Calculated properties

At the HSEsol+SOC level, NiPdZn10 (space group Imm2) (remark: doubtful: it includes the strain energy of another functional's geometry) shows a ΔH_mix relative to PdZn5 (P-62m) and NiZn5 (P-62m) of 1.757 meV/atom.